DFT results

| formula | space group | system | theory | atomic volume [Å³/atom] |
|---|---|---|---|---|
| rhombohedral In5N4P | R3m | uniaxially strained by +1% along [11-20] | PET-MAD-S 1.6 (machine-learned potential) | 17.3 |